Simulation summary

Q: What does transition-state theory on r2SCAN+rVV10 give for Mo(CO)6 adsorbed on a full inhibitor layer of CF3COOH (bound by CF3COOH → C2OF3* + O* + ½ H2; 3.9 per nm²), less one molecule per cell, on bare molybdenum(110) (1.54 nm² supercell) (remark: not checked against measurements; with estimated vibrations)?
A: The Arrhenius activation energy of molecular desorption (250 °C) is 0.72 eV, the log10 of the prefactor of molecular desorption in s⁻¹ (250 °C) is 16.4, the log10 of the rate constant of molecular desorption in s⁻¹ (150 °C) is 7.8, the log10 of the rate constant of molecular desorption in s⁻¹ (250 °C) is 9.5 and the log10 of the rate constant of molecular desorption in s⁻¹ (350 °C) is 10.6.

Task: estimate the PBEsol result for rutile TiO2 ((100) film at +0.5% biaxial strain, space group C2) (remark: not checked against measurements; its symmetry isn't settled).
Answer: lowest zone-center optical phonon (24-atom cell, no LO-TO splitting) 8 cm-1 and highest zone-center optical phonon (24-atom cell, no LO-TO splitting) 792 cm-1

Q: What does PBEsol give for Sc-doped wurtzite GaN with Sc on 16.7% of cation sites ((0001) film, biaxial strain ε = -2%, one quasi-random cation arrangement in a Ga$_{40}$Sc$_{8}$N$_{48}$ cell) (remark: not checked against measurements)?
A: The static permittivity perpendicular to c (at fixed strain) is 10.30 and the static permittivity along c (at fixed strain) is 11.74.

Task: estimate the ωB97M-V//ωB97X-D3(BJ) result for the dissociative ionization channel Fe(allyl)(g) + e⁻ → Fe(g) + allyl⁺(g) + 2 e⁻ (remark: not checked against measurements; a ground state's spin is unsure).
Answer: thermochemical threshold energy at 0 K 9.10 eV

Q: What does PBEsol on r2SCAN+rVV10 geometries give for Si in place of Al at the 180° domain wall on (21-30) in wurtzite AlN (an IDB* with a kink every 2½ cells, whose step moves those kinks, charge +1, one defect per 123 Å² of wall) (remark: not checked against measurements; uncorrected for its images' field, which can attract the wall)?
A: The binding energy to the wall (positive if they attract) is 0.095 eV and the size of its energy difference between the two domains is 0.000 eV.

Q: What does HSE06-D3(BJ)//r2SCAN+rVV10 with a CCSD(T) cluster correction give for the etch step (*Si)GeBr3 + HF(g) → *SiH + GeBr3F(g) (HF breaking the last Ge-Si back bond) on Si(111) with one H on each top Si atom (1.15 nm² surface cell) (remark: r2SCAN+rVV10 missed its lab check on barriers; a lower path may exist)?
A: The activation barrier (from the adsorbed state) is 2.79 eV, the transition-state energy (relative to the separated reactants) is 2.59 eV and the reverse barrier (from the adsorbed products) is 2.43 eV.

Task: estimate the PBE0-D3(BJ)//ωB97X-D3(BJ) result for the electron-impact fragmentation of AsOBr3 gas into the cation AsBr3⁺ and the atomic anion O⁻ (remark: not checked against measurements).
Answer: thermochemical threshold energy at 0 K 11.18 eV

Task: estimate the CCSD(T)//ωB97X-D3(BJ) result for the Fe(CO)⁺ + H + 2e⁻ channel in electron ionization of gaseous FeH(CO) (remark: not checked against measurements).
Answer: thermochemical threshold energy at 0 K 9.92 eV

Task: estimate the scalar-relativistic Hartree-Fock result for a pair of neutral Rh and Lu atoms in vacuum (collision: head-on, energy: CM frame, electronic state: lowest found) (remark: not checked against measurements).
Answer: distance of closest approach (at 1000 eV) 0.709 Å and distance of closest approach (at 3000 eV) 0.524 Å

Q: What does r2SCAN with HSE06 band edges + a polaron self-interaction correction give for the point defect Cu$_{\mathrm{Al}}$ in cubic aluminium arsenide (remark: this method missed its lab check on levels)?
A: The zero phonon line (electron capture at charge -1) is 0.65 eV, the relaxation energy (electron capture at charge -1) is 0.16 eV, the mean phonon energy (electron capture at charge -1) is 38 meV, the lower bound on the Huang Rhys factor (electron capture at charge -1) is 4.1, the classical barrier to nonradiative capture (electron capture at charge -1) is 0.39 eV and the emission width at 300 K (electron capture at charge -1) is 0.23 eV.

Task: estimate the r2SCAN + Boltzmann transport with a constant mean free path result for B2 IrGa (r2SCAN-optimized geometry) (remark: this method missed its lab check; the mean Hall coefficient's sign depends on the scattering that is assumed; the bands' parts of the mean Hall coefficient nearly cancel, so unequal scattering could change even its sign).
Answer: ordinary weak-field Hall coefficient at 295 K (negative if electron-like) -1.03 ×10⁻¹⁰ m³/C

Task: estimate the RPBE on PBEsol geometries result for Cr on Cu's site at the 1/2⟨110⟩ edge dislocation in Cu (Fm-3m) (Burgers vector 1/2⟨110⟩, line along ⟨112⟩, glide plane (111), one defect per 8.7 Å of line) (remark: the same calculation in r2SCAN missed its lab check).
Answer: binding energy to the dislocation (positive if they attract) 0.12 eV

Q: What does rev-vdW-DF2 give for pentanickel tetraphosphide (Ni$_{5}$P$_{4}$) (P6$_{3}$mc) (remark: not checked against measurements)?
A: The harmonic free energy of formation at 200 °C (from solid Ni and black phosphorus) is -0.484 eV/atom, the harmonic free energy of formation at 300 °C (from solid Ni and black phosphorus) is -0.483 eV/atom and the harmonic free energy of formation at 400 °C (from solid Ni and black phosphorus) is -0.481 eV/atom.

Q: What does r2SCAN give for the tetragonal polymorph of Hf$_{0.5}$Zr$_{0.5}$O$_{2}$ (P42/nmc) with 6.25% of its cation sites taken by Al and 6.25% by Ta (polar-phase (001) in-plane lattice, ε$_{∥}$ = +2%, this phase in its lowest-energy epitaxial orientation, single quasirandom Hf$_{14}$Zr$_{14}$Al$_{2}$Ta$_{2}$O$_{64}$ supercell) (remark: not checked against measurements; the tetragonal cell is distorted, and is tetragonal only on average)?
A: The shortest edge of the pseudocubic cell is 5.035 Å, the middle edge of the pseudocubic cell is 5.110 Å and the longest edge of the pseudocubic cell is 5.379 Å.

Q: What does scalar-relativistic PBE0 give for a pair of neutral Hf and Os atoms in vacuum (lowest electronic state found, classical scattering, repulsive part of the potential, vs. center-of-mass energy) (remark: not checked against measurements)?
A: The momentum-transfer cross section (at 100 eV) is 4.94 Å², the momentum-transfer cross section (at 300 eV) is 3.43 Å², the momentum-transfer cross section (at 1000 eV) is 2.11 Å² and the momentum-transfer cross section (at 3000 eV) is 1.26 Å².

Q: What does r2SCAN give for an O atom (bonded to 1 In, 1 Ga and 1 Zn; 3.95 Å from the defect) at interstitial H (charge -1; as H on metal; nearest metals Ga at 1.8 Å, In at 1.9 Å, Ga at 2.8 Å, In at 3.1 Å and In at 3.3 Å) in amorphous indium gallium zinc oxide with an atomic ratio of In:Ga:Zn = 2:2:1 (remark: not checked against measurements; a learned potential made the glass; usually not the lowest form at this charge; without the cell's charged background, about 0.2 eV higher per unit of positive charge; with the core hole its sign may differ)?
A: The initial-state O 1s binding-energy shift (relative to its element's mean in the defect-free film) is -0.58 eV and the initial-state O 1s binding-energy shift (relative to the same atom without the defect) is -0.04 eV.

Task: estimate the LAK on r2SCAN geometries result for a Ga atom (bonded to 4 O; 3.64 Å from the defect) at an O vacancy holding two H (charge 0; as two H on metals; the missing O was bonded to 1 Ga and 3 Zn; nearest metals Zn at 1.7 Å, Zn at 1.9 Å, Zn at 1.9 Å, Ga at 2.4 Å and In at 3.5 Å) in amorphous indium gallium zinc oxide with an atomic ratio of In:Ga:Zn = 1:2:1 (remark: such values missed their lab check; a learned potential made the glass; includes a lasting rearrangement of the glass).
Answer: quadrupole coupling C_Q of ⁷¹Ga 11.4 MHz

Q: What does scalar-relativistic ωB97M-V give for a pair of neutral Zr and Hg atoms in vacuum (lowest electronic state found, classical scattering, repulsive part of the potential, vs. center-of-mass energy) (remark: not checked against measurements)?
A: The momentum-transfer cross section (at 100 eV) is 5.42 Å², the momentum-transfer cross section (at 300 eV) is 3.49 Å², the momentum-transfer cross section (at 1000 eV) is 2.02 Å² and the momentum-transfer cross section (at 3000 eV) is 1.12 Å².

Q: What does transition-state theory on r2SCAN+rVV10 give for the reaction Al-O + H2O → Al-OH + H-O of one molecule with one Al-O bond in amorphous phase of Zr$_{2}$Al$_{2}$O$_{7}$ (for cleavage of one typical Al–O bond of length 1.81 Å, Al center bound to 5 O, departing O bound to 1 Al and 2 Zr, angles at O of 112° and 133° to the bond) (remark: not checked against measurements; a learned potential made the glass; other bonds change too; includes the molecule's move from another atom, where it may react more easily; rough, as the saddle's unstable mode wasn't resolved; the attacked bond doesn't fully break; a higher saddle may lie on the way; no tunnelling or back reaction)?
A: The log10 of the prefactor in s⁻¹ (including the zero-point term, 25 °C) is 13.4, the log10 of the prefactor in s⁻¹ (including the zero-point term, 400 °C) is 13.2 and the log10 of the prefactor in s⁻¹ (including the zero-point term, 900 °C) is 13.1.

Task: estimate the r2SCAN result for an In atom (bonded to 5 O; 2.65 Å from the defect) at interstitial H (charge +1; as a hydroxyl; nearest metals Ga at 2.4 Å, In at 2.7 Å, In at 2.8 Å, Ga at 2.9 Å and Zn at 3.0 Å) in amorphous In-Ga-Zn oxide (In:Ga:Zn = 2:1:1) (remark: such values missed their lab check, which had only other elements; a learned potential made the glass).
Answer: quadrupole coupling C_Q of ¹¹⁵In 235 MHz and field-gradient asymmetry η 0.83

Task: estimate the r2SCAN-D4//ωB97X-D3(BJ) result for the gas-phase dissociative electron attachment e⁻ + GaCl2(NMe2) → GaCl(NMe2)⁻ + Cl (remark: not checked against measurements).
Answer: thermochemical threshold energy at 0 K 2.03 eV

Task: estimate the rev-vdW-DF2 result for Al(N(CH3)3) adsorbed on Al-terminated θ-CuAl2(001).
Answer: net Bader charge on the adsorbate 0.26 e, work function change on adsorption (one adsorbate per 1.46 nm²) -1.06 eV and highest harmonic wavenumber of the adsorbate 3034 cm-1

Q: What does LC-ωPBE-D3(BJ)/SMD//B3LYP-D4 give for the aqueous cleavage of the Si-Si bond of Si(BH3⁻)(SiH3)(OH)-SiH3 (a cluster model of silicon with boron) by OH⁻ (3 further explicit waters, etchant at 1 mol/L, associative path) (remark: this method missed its lab check; the change with temperature is unreliable; continuum solvation is poor at so high a charge)?
A: The log10 of the Eyring rate per bond in s⁻¹ (80 °C, 1 mol/L of etchant) is -1.6.

Task: estimate the PBEsol (partly with r2SCAN force constants) + T-matrix result for the point defect La$_{\mathrm{Mg}}$ in magnesium monoxide (MgO) (Fm-3m) (net charge +1 e) (remark: not checked against measurements; the defect's scattering is probably a little low; a weak resonance can come from the cell's size).
Answer: resonant phonon-scattering frequency 3.6 THz

Task: estimate the HSE06 result for wurtzite Al0.75Sc0.25N with Zn on 8.33% of the cation sites and O on 8.33% of the anion sites (stress-free, one quasi-random Al32Sc12Zn4N44O4 cell, single domain) (remark: not checked against measurements).
Answer: piezoelectric constant e33 2.35 C/m², piezoelectric constant e31 -0.71 C/m², piezoelectric constant e15 -0.27 C/m² and piezoelectric constant e31,f of a clamped film -1.99 C/m²

Task: estimate the RPBE ΔSCF on r2SCAN+rVV10 geometries result for a surface O atom (bonded to Ir, and to C of the adsorbate; 0.8 Å above the adsorbate-free surface's top heavy atom) beside intact adsorbed pyrrole on O-covered Ir(111) (0.25 ML, fcc sites, 2×2) (surface coverage 0.98 nm⁻²) (remark: its lab check passed, but had no case like this; a bond of the surface opens).
Answer: core-level O 1s binding energy (from the Fermi level, calibrated to one measured line) 530.16 eV

Task: estimate the r2SCAN+rVV10//rev-vdW-DF2 result for SiH4 adsorbed on Si-terminated C54-TiSi2(111) precovered with 8.8 Br per nm² (1.36 nm² cell) (remark: the same calculation in rev-vdW-DF2 missed its lab check on clean surfaces; the surface itself rearranges; the layer rearranges into a lower form than its reference; the layer has a lower arrangement that the search missed; the search may have missed a lower arrangement of the layer; may include a further rebuilding of the surface; the layer is metastable).
Answer: adsorption energy (negative if bound) -0.23 eV

Q: What does ωB97M-V/SMD//B3LYP-D4 give for the wet-etch step in which HF in water breaks the Ge-Si bond of the SiGe cluster model Ge(SiH$_{3}$)$_{2}$F-SiH$_{3}$ (explicit solvation by 3 further H2O, 1 mol dm⁻³ etchant, by an associative mechanism) (remark: this method missed its lab check; the change with temperature is unreliable; ωB97M-V's barriers for Ge and SiGe are far above those from measured etch rates)?
A: The Gibbs energy barrier at 80 °C (largest rise from the reactants or any minimum reached first) is 164.5 kJ/mol and the log10 of the Eyring rate per bond in s⁻¹ (80 °C, 1 mol/L of etchant) is -11.5.

Task: estimate the scalar-relativistic r2SCAN result for an isolated pair of neutral Al and Ir atoms (lowest electronic state found, spin-unrestricted).
Answer: expectation value of S² (0.6 Å apart) 2.02, expectation value of S² (0.7 Å apart) 2.02, expectation value of S² (0.8 Å apart) 2.01, expectation value of S² (0.9 Å apart) 2.01, expectation value of S² (1 Å apart) 0.00 and expectation value of S² (1.1 Å apart) 0.01

Task: estimate the PBEsol ΔSCF on r2SCAN+rVV10 geometries result for a surface O atom (bonded to Si, and to Si of the adsorbate; level with the adsorbate-free surface's top heavy atom) beside the adsorbed product of the step O-SiMe2(NMe2)* + HCOOH → O-SiMe2(O2CH)* + HNMe2 (earlier: SiMe2(NMe2)2 binds at O-H and loses NMe2 as HNMe2) on α-cristobalite SiO2(101) with 4.9 single silanols per nm² (coverage 0.61 per nm²) (remark: its lab check passed, but had no case like this; the product may have lower forms).
Answer: core-level O 1s binding energy (from the vacuum level of the adsorbate-free surface, calibrated to one measured line) 538.01 eV and core-level O 1s binding-energy shift (relative to the substrate's own line) 0.07 eV

Q: What does HSE06 give for the P$_{\mathrm{Si}}$–P$_{\mathrm{C}}$ complex in 4H-carborundum (lowest-energy structure taken separately for each charge) (remark: not checked against measurements)?
A: The relaxation volume (charge 0) is 10.9 Å³, the slope of the formation energy with tensile biaxial strain in the (001) plane (charge 0) is -300 meV/%, the slope of the formation energy with tensile strain under uniaxial stress along [100] (charge 0, minimum over orientations) is -138 meV/% and the slope of the formation energy with tensile strain under uniaxial stress along [100] (charge 0, maximum over orientations) is -80 meV/%.

Q: What does ωB97X-D3(BJ) give for gaseous Zn(NEt2)⁺ (triplet, cation of: (diethylamido)zinc) (remark: the ion is at best metastable)?
A: The Hirshfeld charge on the Zn atom is 0.52 e, the Hirshfeld charge on the diethylamido ligand is 0.48 e, the Hirshfeld spin population on the Zn atom is 0.87 and the Hirshfeld spin population on the diethylamido ligand is 1.13.